| compound | symmetry | theory | result |
|---|---|---|---|
| monoclinic Pb2MnAlO2(BO3)2 | P21/c, no. 14 | r²SCAN+U | first-neighbor distance r(B–O) 1.36 Å; first-neighbor distance r(Al–O) 1.85 Å; first-neighbor distance r(Mn–O) 1.88 Å; first-neighbor distance r(Pb–O) 2.34 Å |
| orthorhombic Ba6Sr5Mg | Immm, no. 71 | r2SCAN meta-GGA | first-neighbor distance r(Ba–Mg) 3.93 Å; first-neighbor distance r(Ba–Sr) 4.09 Å |
| cubic Cs2NaZrBr6 | Fm-3m, no. 225 | r²SCAN+rVV10 | first-neighbor distance r(Zr–Br) 2.69 Å; first-neighbor distance r(Na–Br) 2.84 Å; first-neighbor distance r(Cs–Br) 3.91 Å |
| PuOF2 | C2/c | r2SCAN meta-GGA | first-neighbor distance r(Pu–O) 2.22 Å; first-neighbor distance r(Pu–F) 2.24 Å |
| orthorhombic CaPtGaSn | Cmc21, no. 36 | r2SCAN meta-GGA | first-neighbor distance r(Pt–Ga) 2.63 Å; first-neighbor distance r(Pt–Sn) 2.72 Å; first-neighbor distance r(Ca–Pt) 3.02 Å |
| Sr5SnSe6 | C2/m | r²SCAN+rVV10 | first-neighbor distance r(Sn–Se) 3.08 Å; first-neighbor distance r(Sr–Se) 3.10 Å |
| tetragonal Fe2NiPt | P4/mmm, no. 123 | r2SCAN meta-GGA | Fe–Fe nearest-neighbor distance 2.61 Å; first-neighbor distance r(Ni–Pt) 2.61 Å |
| trigonal RbMnNpO6 | P312, no. 149 | r²SCAN+U | first-neighbor distance r(Mn–O) 1.90 Å; first-neighbor distance r(Np–O) 2.01 Å; first-neighbor distance r(Rb–O) 2.88 Å |
| tetragonal YCo4Ge6 | I-42m, no. 121 | r2SCAN meta-GGA | first-neighbor distance r(Co–Ge) 2.27 Å; first-neighbor distance r(Y–Co) 2.96 Å |
| tetragonal V5P4 | I4/m, no. 87 | r2SCAN meta-GGA | first-neighbor distance r(V–P) 2.37 Å |
| orthorhombic C2H6AlBr3Te | Pbcm, no. 57 | r²SCAN+rVV10 | first-neighbor distance r(C–H) 1.09 Å; first-neighbor distance r(C–Te) 2.14 Å; first-neighbor distance r(Al–Br) 2.30 Å |
| hexagonal Cs2CrCl6 | P63mc, no. 186 | r²SCAN+U+rVV10 | first-neighbor distance r(Cr–Cl) 2.30 Å; first-neighbor distance r(Cs–Cl) 3.55 Å |
| triclinic Sr16Cu8O23 | P-1, no. 2 | r²SCAN+U | first-neighbor distance r(Cu–O) 1.90 Å; first-neighbor distance r(Sr–O) 2.46 Å |
| triclinic C17H13NO3 | P-1, no. 2 | r²SCAN+rVV10 | first-neighbor distance r(C–H) 1.08 Å; first-neighbor distance r(C–O) 1.23 Å; C–C nearest-neighbor distance 1.35 Å; first-neighbor distance r(C–N) 1.36 Å |
| triclinic Ag2OF3 | P-1, no. 2 | r²SCAN+rVV10 | O–O nearest-neighbor distance 1.23 Å; first-neighbor distance r(Ag–F) 2.08 Å |
| tetragonal Sc2ZrSnN | P4/mmm, no. 123 | r2SCAN meta-GGA | first-neighbor distance r(Sc–N) 2.21 Å; first-neighbor distance r(Zr–N) 2.28 Å; first-neighbor distance r(Zr–Sn) 3.12 Å |
| C6H8Li2O4 | P-1 | r²SCAN+rVV10 | first-neighbor distance r(H–C) 1.09 Å; first-neighbor distance r(C–O) 1.26 Å; C–C nearest-neighbor distance 1.52 Å; first-neighbor distance r(Li–O) 1.90 Å |
| orthorhombic YCrSe3 | Pnma, no. 62 | r2SCAN meta-GGA | first-neighbor distance r(Cr–Se) 2.49 Å; first-neighbor distance r(Y–Se) 2.91 Å |
| orthorhombic La5Sn2Ge | Pbam, no. 55 | r2SCAN meta-GGA | first-neighbor distance r(La–Ge) 3.00 Å; first-neighbor distance r(La–Sn) 3.35 Å |
| Pt2Zn4GaAl | P-6m2 | r2SCAN meta-GGA | first-neighbor distance r(Pt–Al) 2.44 Å; first-neighbor distance r(Pt–Ga) 2.44 Å; first-neighbor distance r(Pt–Zn) 2.60 Å |
| orthorhombic Rh5GaB2 | Immm, no. 71 | r2SCAN meta-GGA | first-neighbor distance r(Rh–B) 2.12 Å; first-neighbor distance r(Rh–Ga) 2.74 Å |
| tetragonal Ba2Pt4Sn3As | P-4m2, no. 115 | r2SCAN meta-GGA | first-neighbor distance r(Pt–As) 2.67 Å; first-neighbor distance r(Pt–Sn) 2.67 Å; first-neighbor distance r(Ba–Sn) 3.49 Å |
| monoclinic KCl2 | C2/m, no. 12 | r²SCAN+rVV10 | Cl–Cl nearest-neighbor distance 2.12 Å; first-neighbor distance r(K–Cl) 3.08 Å |
| rhombohedral La3Ni8Sn | R3m, no. 160 | r2SCAN meta-GGA | Ni–Ni nearest-neighbor distance 2.49 Å; first-neighbor distance r(Ni–Sn) 2.88 Å; first-neighbor distance r(La–Ni) 2.93 Å |
| orthorhombic Na4SnTe4 | P212121, no. 19 | r²SCAN+rVV10 | first-neighbor distance r(Sn–Te) 2.76 Å; first-neighbor distance r(Na–Te) 3.07 Å |
| monoclinic Li4ZnRuO6 | C2, no. 5 | r2SCAN meta-GGA | first-neighbor distance r(Ru–O) 1.91 Å; first-neighbor distance r(Zn–O) 2.03 Å; first-neighbor distance r(Li–O) 2.05 Å |
| hexagonal Zr3RhPt2Al3 | P-62m, no. 189 | r2SCAN meta-GGA | first-neighbor distance r(Rh–Al) 2.55 Å; first-neighbor distance r(Pt–Al) 2.69 Å; first-neighbor distance r(Zr–Pt) 2.82 Å |
| hexagonal GdHSe | P-6m2, no. 187 | r2SCAN meta-GGA | first-neighbor distance r(Gd–H) 2.24 Å; first-neighbor distance r(Gd–Se) 2.99 Å |
| SrMgCuGa2 | Imm2 | r2SCAN meta-GGA | first-neighbor distance r(Cu–Ga) 2.46 Å; first-neighbor distance r(Mg–Cu) 2.61 Å; first-neighbor distance r(Sr–Ga) 3.30 Å |
| trigonal Zr10BSb6 | P-31m, no. 162 | r2SCAN meta-GGA | first-neighbor distance r(Zr–B) 2.45 Å; Zr–Zr nearest-neighbor distance 2.90 Å; first-neighbor distance r(Zr–Sb) 2.91 Å |
| Ca2Fe12As7 | Pm | r2SCAN meta-GGA | first-neighbor distance r(Fe–As) 2.35 Å; first-neighbor distance r(Ca–As) 2.86 Å |
| Gd3WB7 | Cmcm | r2SCAN meta-GGA | B–B nearest-neighbor distance 1.80 Å; first-neighbor distance r(W–B) 2.32 Å; first-neighbor distance r(Gd–B) 2.67 Å |